Within HSE06 ΔSCF on r²SCAN+rVV10 geometries, an N atom (bonded to 3 H, and to Hf of the surface; donating an H bond to F) of intact adsorbed NH3 on fluorinated monoclinic HfO2(-111) surface (18.3 F/nm²) (coverage 0.76 per nm²) (remark: its lab check passed, but had no case like this; the surface is metastable, as it has a lower form; a bond of the surface opens) is found to have a core-level N 1s binding energy (from the vacuum level of the adsorbate-free surface, calibrated to one measured line) of 406.96 eV.
An N atom (in NH2; bonded to 2 H, and to 2 Cu of the surface; one of 2 alike) of the adsorbed product of the step N2H4 → NH2* + NH2* (N2H4 dissociates at its N-N bond) on adsorbate-free Cu (111) facet (coverage 1.14 per nm²) was studied in PBEsol ΔSCF on r²SCAN+rVV10 geometries (remark: the product may have lower forms), where its core-level N 1s binding energy (from the Fermi level, calibrated to one measured line) equals 397.69 eV.
An added N atom (bonded to 3 Al at 1.82 to 2.00 Å and 1 In at 2.16 Å; 2.6 Å into the amorphous Al2O3 from the interface) at an O vacancy with added N (charge -1; 2.6 Å into the amorphous Al2O3 from the interface) in a stack of Al2O3 on InGaZnO4 (both amorphous) was studied in r²SCAN ΔSCF on HSE06 geometries (remark: atoms' shifts narrowly missed their lab check; one small model of the interface; includes a wider rearrangement of the stack), where its core-level N 1s binding energy (on a scale that puts the mean O 1s line of the amorphous Al2O3 at 531 eV, calibrated to one measured line of each element) equals 396.13 eV.
An N atom (bonded to 2 C, and to Al of the surface) of intact adsorbed pyridine on hydroxylated α-Al2O3(0001), with 5.1 terminal OH and 5.1 bridging OH per nm² (coverage 0.73 per nm²) was studied in r²SCAN ΔSCF on r²SCAN+rVV10 geometries (remark: a bond of the surface opens), where its core-level N 1s binding energy (from the vacuum level of the adsorbate-free surface, calibrated to one measured line) equals 406.24 eV.
An N atom (bonded to 2 C and Ti, and to Zr of the surface; N-C 1.47 Å, N-Ti 2.00 Å, N-surface Zr 2.44 Å) of intact adsorbed Ti(NMe2)4 on hydroxylated monoclinic ZrO2(-111), with 4.5 bridging OH per nm² (coverage 0.75 per nm²) was studied in PBEsol ΔSCF on r²SCAN+rVV10 geometries (remark: its lab check passed, but had no case like this; a bond of the surface opens), where its core-level N 1s binding energy (from the vacuum level of the adsorbate-free surface, calibrated to one measured line) equals 403.05 eV.
Within HSE06 ΔSCF, an N atom (bonded to 1 H at 1.03 Å and 3 Si at 1.91 to 1.95 Å; bonded to the added H; 0.8 Å into the 4H-SiC from the interface at the C face (000-1) of 4H-SiC) at interstitial H (charge +1; 0.2 Å into the amorphous SiO2 from the interface at the C face (000-1) of 4H-SiC) in a stack of 4H-SiC substrate with its polar faces covered by nitrided SiO2 (remark: atoms' shifts narrowly missed their lab check; one small model of the interface) is found to have a core-level N 1s binding energy (from the valence band maximum of 4H-SiC, calibrated to one measured line) of 399.08 eV.
Within HSE06 ΔSCF on r²SCAN+rVV10 geometries, a surface N atom (bonded to 3 Si; 2.0 Å below the adsorbate-free surface's top heavy atom; N-Si 1.74 to 1.78 Å; one of 2 alike) beside reacted InMe3 (split into CH3In (on N) and 2 × CH3 (on Si)) on clean β-Si3N4(10-10) slab (coverage 0.76 per nm²) (remark: its lab check passed, but had no case like this; other products may be lower) is found to have a core-level N 1s binding energy (from the vacuum level of the adsorbate-free surface, calibrated to one measured line) of 403.48 eV and a core-level N 1s binding-energy shift (relative to the substrate's own line) of -0.11 eV.
An N atom (bonded to 5 Ti at 2.03 to 2.20 Å; 2.9 Å from the defect's centre; in the electrode's outer plane) at O on N's site (in the electrode's outer plane) in a stack of MIM structure with a monoclinic ZrO2(010) dielectric and TiN(001) electrodes was studied in r²SCAN ΔSCF (remark: atoms' shifts narrowly missed their lab check; one small model of the interface; the stack has a lower, rebuilt form; the stack's own moments are left out), where its core-level N 1s binding energy (from the Fermi level, calibrated to one measured line) equals 396.55 eV and its core-level N 1s binding-energy shift (relative to the mean line inside the electrode without the defect) equals -0.48 eV.
An N atom (in C2H6N; bonded to 2 C, and to 2 Mo of the surface) of reacted W(NtBu)2(NMe2)2 (split into C10H24N3W (on Mo) and C2H6N (on Mo)) on adsorbate-free Mo (110) facet (coverage 0.65 per nm²) was studied in PBEsol ΔSCF on r²SCAN+rVV10 geometries (remark: its lab check passed, but had no case like this; other products may be lower), where its core-level N 1s binding energy (from the Fermi level, calibrated to one measured line) equals 398.69 eV.
Within PBEsol ΔSCF on r²SCAN+rVV10 geometries, an N atom (bonded to 2 C and Hf; one of 2 alike) of intact adsorbed Hf(NEtMe)4 on bare, unpassivated (001) surface of the C54 polymorph of TiSi2 (coverage 0.64 per nm²) (remark: its lab check passed, but had no case like this; the thin slab distorts; the surface is metastable, as it has a lower form; the hole is probably overscreened in this small cell; a charge-transfer final state, so the main line may lie higher) is found to have a core-level N 1s binding energy (from the Fermi level, calibrated to one measured line) of 398.39 eV.
Within PBEsol ΔSCF on r²SCAN+rVV10 geometries, an N atom (in NH2; bonded to 2 H, and to 2 Al of the surface) of the adsorbed product of the step NH3 → NH2* + H* (NH3 dissociates at a bond to H) on adsorbate-free Al (111) facet (coverage 0.91 per nm²) (remark: its lab check passed, but had no case like this; the product may have lower forms) is found to have a core-level N 1s binding energy (from the Fermi level, calibrated to one measured line) of 398.63 eV.
An N atom (in C6H18N3Ti; bonded to 2 C and Ti, and to Pt of the surface; one of 2 alike) of the adsorbed product of the step Ti(NMe2)4 → Ti(NMe2)3* + NMe2* on adsorbate-free Pt (111) facet (coverage 0.94 per nm²) was studied in r²SCAN ΔSCF on r²SCAN+rVV10 geometries (remark: its lab check passed, but had no case like this; the program warned about the relaxation's electronic state; the product may have lower forms), where its core-level N 1s binding energy (from the Fermi level, calibrated to one measured line) equals 398.44 eV.
An N atom (bonded to 6 Ti at 2.09 to 2.17 Å; 2.9 Å from the defect's centre; 2.1 Å into the electrode from the electrode's outer plane against the amorphous HfO2) at O on N's site (in the electrode's outer plane against the amorphous HfO2) in a stack of a-HfO2/a-SiO2 between TiN(001) electrodes with 1.7 extra O atoms per nm² was studied in LAK ΔSCF on r²SCAN geometries (remark: atoms' shifts narrowly missed their lab check; one small model of the interface; the stack has a lower, rebuilt form), where its core-level N 1s binding energy (from the Fermi level, calibrated to one measured line) equals 397.25 eV and its core-level N 1s binding-energy shift (relative to the mean line inside the electrode without the defect) equals 0.13 eV.
Within HSE06 ΔSCF on r²SCAN+rVV10 geometries, an N atom (in NO; bonded to O, and to C of the surface) of reacted NO (turned into CH3NO (with CH3 from the slab, on Si)) on amorphous SiO2 surface at a coverage of 4.1 Si-CH3 groups per nm² (coverage 0.69 per nm²) (remark: its lab check passed, but had no case like this; one small patch, and a learned potential made the glass; other products may be lower; less sure, as electrons probably drifted into a level that the hole pulls down; about the mean of a spin-split line) is found to have a core-level N 1s binding energy (from the vacuum level of the adsorbate-free surface, calibrated to one measured line) of 406.19 eV.
An N atom (in NH; bonded to H, and to 4 Ta of the surface) of the adsorbed product of the step NH2* → NH* + H* (earlier: NH2 is adsorbed alone) on adsorbate-free Ta (110) facet (coverage 0.81 per nm²) was studied in RPBE ΔSCF on r²SCAN+rVV10 geometries (remark: the product may have lower forms), where its core-level N 1s binding energy (from the Fermi level, calibrated to one measured line) equals 397.38 eV.
Within r²SCAN ΔSCF on r²SCAN+rVV10 geometries, a surface N atom (bonded to 5 Ta, and to Co of the adsorbate; 0.5 Å below the adsorbate-free surface's top heavy atom) beside intact adsorbed CoCp2 on adsorbate-free cubic-phase TaN(100) with structural distortion (coverage 0.65 per nm²) (remark: its lab check passed, but had no case like this; the thin slab distorts; the surface is metastable, as it has a lower form; partly dissociated, with a bond stretched by over 18%; the slab is probably too thin, so it may be 0.4 eV off) is found to have a core-level N 1s binding energy (from the Fermi level, calibrated to one measured line) of 397.67 eV, a core-level N 1s binding-energy shift (relative to the substrate's own line) of -0.75 eV, an initial-state part of the N 1s shift (relative to the substrate's own line) of -0.73 eV and a final-state (screening) part of the N 1s shift (relative to the substrate's own line) of -0.02 eV.